Simulation summary

Cs2S (space group P63/mmc) by r2SCAN+rVV10 -> pressure coefficient of the band gap dE_g/dP 63.4 meV/GPa, computed band gap volume deformation potential -1.27 eV, computed a_V (lowest direct gap) -1.49 eV, hydrostatic bulk modulus 20.1 GPa [expt.: Cs2S (Pnma): bulk modulus = 6.7 GPa]
Ba2SmSbO6 (space group Fm-3m, cubic) by r2SCAN meta-GGA -> frequency of the uppermost O NQR line 1.11 MHz
PrCo3Ga2 (space group P6/mmm) by r2SCAN meta-GGA -> Ga 4p PDOS per atom integrated over occupied states 2.4, centroid of the occupied Ga 4p PDOS (E_F = 0) -3.43 eV
Ra2Cu2CmNbO8 (space group P4/mmm, tetragonal) by r2SCAN+U -> abs(m_spin) on Cu (SOC) 0.58 μ_B, size of the spin moment μ_S per curium atom with spin-orbit interaction included 6.32 μ_B
SrMgIn3 (space group I-4m2, tetragonal) by r2SCAN meta-GGA -> bulk resistivity times mean free path along the axis where the product is largest 46.1 ×10⁻¹⁶ Ω m²
Ba2Pd12Bi7 (space group P-3, trigonal) by r2SCAN meta-GGA -> Ba 5p PDOS per atom integrated over occupied states 6.0, centroid of the occupied Ba 5p PDOS (E_F = 0) -13.67 eV, Pd 4d PDOS per atom integrated over occupied states 9.4, centroid of the occupied Pd 4d PDOS (E_F = 0) -2.73 eV, Bi 6s PDOS per atom integrated over occupied states 1.8, centroid of the occupied Bi 6s PDOS (E_F = 0) -11.19 eV
Cs2Cu2Te3 (space group P-1, triclinic) by r2SCAN with spin–orbit coupling -> r2SCAN+SOC band gap 0.42 eV
Li2MnIrO6 (space group C2, monoclinic) by r2SCAN+U -> ΔE to next VB (same spin) 0.26 eV
Ca2PdAg (space group P4/mmm, tetragonal) by r2SCAN meta-GGA (remark: metallic, and in good metals electrons carry most of the heat) -> Pugh's ratio B/G 2.22, longitudinal acoustic velocity 3.86 km s⁻¹, transverse speed of sound 2.05 km s⁻¹, mean sound speed 2.29 km s⁻¹, characteristic Debye temperature Θ 239 K, κ_ph,min 0.54 W/m·K
YAg2Al (space group Fm-3m, cubic) by r2SCAN meta-GGA -> computed band gap E_g 0.0 eV
Ti2NiIr (space group Fmmm, orthorhombic) by r2SCAN meta-GGA -> Fermi-level density of states g(E_F) in the presence of SOC 0.92 per eV per atom, cohesive energy with SOC 5.72 eV atom⁻¹
Ra2La2Cu2Ti2O11 (space group P4/mmm, tetragonal) by r2SCAN+U -> Ti 3d PDOS per atom integrated over occupied states 1.9, occupied Ti 3d band center relative to the valence band maximum -3.35 eV, O 2p PDOS per atom integrated over occupied states 5.0, occupied O 2p band center relative to the valence band maximum -2.26 eV
Ca4InSnN2 (space group Amm2, orthorhombic) by r2SCAN meta-GGA -> atomic volume 22 Å³ per atom
Cu3Ni4ZrO12 (space group Im-3, cubic) by r2SCAN meta-GGA -> average spin moment m_s per Ni site including the moments it induces 1.25 μ_B
Zr4BiAsP2 (space group P-6m2) by r2SCAN meta-GGA -> Im ε_inter at ħω = 3 eV 15, Im ε_inter at ħω = 5 eV 9.0
Pd5TlSb (space group P4/mmm) by HSE06 hybrid DFT -> computed band gap E_g 0.0 eV
Ba2Pd6AlB (space group R-3m, rhombohedral) by r2SCAN meta-GGA -> atomic volume 20 Å³ per atom
CuCd(SeO3)2 (space group P21/c) by r2SCAN meta-GGA -> formation energy relative to the convex hull 0.0 meV atom⁻¹, cohesive energy (E_coh) 3.67 eV atom⁻¹, mass per unit volume 4.99 g/cc
Ta2ReBe2 (space group P4/mbm, tetragonal) by r2SCAN meta-GGA -> magnitude of e²qQ/h at the Re site 1251 MHz, frequency of the uppermost Re NQR line 375 MHz, V_zz(Be) 0.20 ×10²¹ V/m², EFG asymmetry parameter η at the Be site 0.06, magnitude of e²qQ/h at the Be site 0.255 MHz, frequency of the uppermost Be NQR line 0.127 MHz
BaZr(PO4)2 (space group P-3, trigonal) by r2SCAN meta-GGA -> O 2p PDOS per atom integrated over occupied states 5.0, occupied O 2p band center relative to the valence band maximum -2.51 eV
BiGaO3 (space group Pmc21, orthorhombic) by r2SCAN meta-GGA -> V_zz(Bi) -34.9 ×10²¹ V/m², EFG asymmetry parameter η at the Bi site 0.40, magnitude of e²qQ/h at the Bi site 356 MHz, frequency of the uppermost Bi NQR line 58.5 MHz, V_zz(Ga) 3.25 ×10²¹ V/m², EFG asymmetry parameter η at the Ga site 0.29
TlCuF3 (space group I4/mcm) by r2SCAN+U -> total magnetic moment per atom 0.0 μB/atom
chenite (Pb4Cu(SO4)2(OH)6) by r2SCAN meta-GGA -> elastic stiffness C11 55.9 GPa, elastic stiffness C12 28.4 GPa, elastic stiffness C13 37.0 GPa, elastic stiffness C22 76.7 GPa, elastic stiffness C23 31.4 GPa, elastic stiffness C33 79.2 GPa
SrGe3Se4 (space group Pm, monoclinic) by r2SCAN+rVV10 shifted to the HSE06 gap -> computed optical absorption onset relative to E_g 0.05 eV, photon energy at which the direct absorption coefficient reaches 10 μm⁻¹ 1.78 eV, direct optical absorption coefficient α at λ = 589 nm 18 per μm, theoretical maximum power conversion efficiency of a 0.5 μm thick solar cell from direct absorption 27.6 %
Rb2Cu2PuS4 (space group C2/m) by r2SCAN meta-GGA -> average Bader volume of Rb 27.1 Å3, average Bader volume of Cu 13.2 Å3, average Bader volume of Pu 18.8 Å3, average Bader volume of S 28.2 Å3
Ba3Mg2 (space group P-3m1, trigonal) by r2SCAN meta-GGA -> CIE 1976 lightness 73, redness (a*) -3, b* value -2, C*_ab 3
Ba2SrCaTe4 (space group P2/m) by r2SCAN+rVV10 -> elastic stiffness C11 61.3 GPa, elastic stiffness C12 18.6 GPa, elastic stiffness C13 25.8 GPa, elastic stiffness C22 61.2 GPa, elastic stiffness C23 25.9 GPa, elastic stiffness C33 55.7 GPa
LiBiS2 (space group R-3m, rhombohedral) by r2SCAN shifted to the HSE06 gap -> computed optical absorption onset relative to E_g 0.45 eV, photon energy at which the direct absorption coefficient reaches 10 μm⁻¹ 2.99 eV, direct optical absorption coefficient α at λ = 589 nm 0.33 per μm, theoretical maximum power conversion efficiency of a 0.5 μm thick solar cell from direct absorption 13.8 %
FrNaPbF6 (space group P312, trigonal) by r2SCAN meta-GGA -> Pb 6s PDOS per atom integrated over occupied states 0.8, occupied Pb 6s band center relative to the valence band maximum -5.52 eV, Pb 6p PDOS per atom integrated over occupied states 0.7, occupied Pb 6p band center relative to the valence band maximum -2.21 eV, F 2p PDOS per atom integrated over occupied states 5.6, occupied F 2p band center relative to the valence band maximum -0.89 eV
BaY2Se4 (space group Pnma) by r2SCAN+rVV10 -> average Bader volume of Ba 26.7 Å3, average Bader volume of Y 15.3 Å3, average Bader volume of Se 35.9 Å3
YNi6Si4 (space group P-6m2) by r2SCAN meta-GGA -> Im ε_inter at ħω = 3 eV 10, Im ε_inter at ħω = 5 eV 9.7
Ni3Pd3S8 (space group R-3m) by r2SCAN meta-GGA -> nickel site moment 0.29 μ_B